orthorhombic FeSeO4 (iron(II) selenate) (Cmcm, no. 63)
functional: r²SCAN+U and HSE06
high-frequency dielectric constant: 3.27
lattice contribution to the static dielectric constant: 4.22
RI: 1.81
refractive index anisotropy (Δn): 0.046
below-bandgap Fresnel reflectance: 0.083
high-frequency polarizability α_∞: 7.78 Å³ per formula unit

Dy2S3 (Pnma)
functional: HSE06 hybrid DFT
high-frequency dielectric constant: 6.89
RI: 2.62
refractive index anisotropy (Δn): 0.076
below-bandgap Fresnel reflectance: 0.201
high-frequency polarizability α_∞: 17.0 Å³ per formula unit
experiment: Dy2S3 (γ, Th3P4-defect structure, I-43d): electronic permittivity = 7.8

monoclinic Na3OsO6H2 (P21/m, no. 11)
functional: HSE06 hybrid DFT
high-frequency dielectric constant: 2.98
RI: 1.73
refractive index anisotropy (Δn): 0.097
below-bandgap Fresnel reflectance: 0.071
high-frequency polarizability α_∞: 13.0 Å³ per formula unit

spinel Y2MgS4 (Fd-3m)
functional: HSE06 hybrid DFT
high-frequency dielectric constant: 4.73
RI: 2.18
refractive index anisotropy (Δn): 0.000
below-bandgap Fresnel reflectance: 0.137
high-frequency polarizability α_∞: 22.9 Å³ per formula unit

SrCdB2O5 (C2/c)
functional: HSE06 hybrid DFT
high-frequency dielectric constant: 3.00
RI: 1.73
refractive index anisotropy (Δn): 0.037
below-bandgap Fresnel reflectance: 0.072
high-frequency polarizability α_∞: 10.2 Å³ per formula unit

orthorhombic Al2Ca3P4 (Pnnm, no. 58)
functional: r2SCAN meta-GGA
high-frequency dielectric constant: 7.59
lattice contribution to the static dielectric constant: 6.54
RI: 2.75
refractive index anisotropy (Δn): 0.094
below-bandgap Fresnel reflectance: 0.218
high-frequency polarizability α_∞: 32.9 Å³ per formula unit

Sr3CaCoO6 (R-3c)
functional: HSE06 hybrid DFT
high-frequency dielectric constant: 4.34
RI: 2.08
refractive index anisotropy (Δn): 0.053
below-bandgap Fresnel reflectance: 0.124
high-frequency polarizability α_∞: 18.9 Å³ per formula unit

trigonal Ga2Mg2Se4S (P-3m1, no. 164)
functional: r²SCAN and r²SCAN+rVV10
high-frequency dielectric constant: 5.98
lattice contribution to the static dielectric constant: 4.79
RI: 2.45
refractive index anisotropy (Δn): 0.044
below-bandgap Fresnel reflectance: 0.176
high-frequency polarizability α_∞: 30.2 Å³ per formula unit

Nd2TeS2 (P-3m1)
functional: r²SCAN and r²SCAN+rVV10
high-frequency dielectric constant: 7.08
lattice contribution to the static dielectric constant: 8.10
RI: 2.66
refractive index anisotropy (Δn): 0.023
below-bandgap Fresnel reflectance: 0.206
high-frequency polarizability α_∞: 23.0 Å³ per formula unit

trigonal Cs2UCl6 (cesium hexachlorouranate(IV)) (P-3m1, no. 164)
functional: HSE06 hybrid DFT
high-frequency dielectric constant: 2.77
RI: 1.66
refractive index anisotropy (Δn): 0.028
below-bandgap Fresnel reflectance: 0.062
high-frequency polarizability α_∞: 26.6 Å³ per formula unit

orthorhombic BeZnS2 (Pmc21, no. 26)
functional: r2SCAN meta-GGA
high-frequency dielectric constant: 5.20
lattice contribution to the static dielectric constant: 2.73
RI: 2.28
refractive index anisotropy (Δn): 0.039
below-bandgap Fresnel reflectance: 0.152
high-frequency polarizability α_∞: 9.41 Å³ per formula unit

orthorhombic ErSCl (Pmmn, no. 59)
functional: r²SCAN and r²SCAN+rVV10
high-frequency dielectric constant: 4.21
lattice contribution to the static dielectric constant: 5.93
RI: 2.05
refractive index anisotropy (Δn): 0.325
below-bandgap Fresnel reflectance: 0.119
high-frequency polarizability α_∞: 9.53 Å³ per formula unit

rhombohedral InGdBa3S6 (R-3c, no. 167)
functional: HSE06 hybrid DFT
high-frequency dielectric constant: 5.27
RI: 2.30
refractive index anisotropy (Δn): 0.116
below-bandgap Fresnel reflectance: 0.155
high-frequency polarizability α_∞: 41.1 Å³ per formula unit

orthorhombic AlYSr2S5 (Cmc21, no. 36)
functional: r2SCAN meta-GGA
high-frequency dielectric constant: 4.84
lattice contribution to the static dielectric constant: 7.22
RI: 2.20
refractive index anisotropy (Δn): 0.065
below-bandgap Fresnel reflectance: 0.141
high-frequency polarizability α_∞: 29.0 Å³ per formula unit

Mg2ScCr3S8 (R-3m)
functional: HSE06 hybrid DFT
high-frequency dielectric constant: 6.24
RI: 2.50
refractive index anisotropy (Δn): 0.090
below-bandgap Fresnel reflectance: 0.183
high-frequency polarizability α_∞: 41.5 Å³ per formula unit

hexagonal LiCdBO3 (lithium cadmium borate) (P-6, no. 174)
functional: r2SCAN meta-GGA
high-frequency dielectric constant: 3.15
lattice contribution to the static dielectric constant: 4.02
RI: 1.77
refractive index anisotropy (Δn): 0.071
below-bandgap Fresnel reflectance: 0.078
high-frequency polarizability α_∞: 6.46 Å³ per formula unit